Calculated properties

Compound; Space group; System; Method; Remark; Near-Fermi-level density of states (DOS, window half-width ≈ 0.4 eV) [states/eV per atom]
RhTe2; Pa-3; I substituting for Te, 1 in 16; r2SCAN; -; 0.595
SrAuSi3; I4mm; In substituting for Au, 1 in 5; PBEsol; -; 0.259
hexagonal tungsten carbide; P-6m2; B_C, under -1.5% of biaxial strain in the (0001) plane, 1 in 18; PBEsol; -; 0.195
orthorhombic Ag₃In₄; Amm2; Cd_In (11-fold site), 25% Cd; r2SCAN; doubtful; 0.274
Ru4Rh; P63/mmc; -; PBE; -; 0.981
hexagonal TaNbP₂; P-6m2; Mo_Ta, 1 in 9; WC; -; 0.224
NbMoS2Se2; P3m1; Sb substituting for Mo, 1 in 4; SCAN; -; 0.453
tetragonal NbCo₂Al; P4/mmm; -; PBEsol; -; 0.789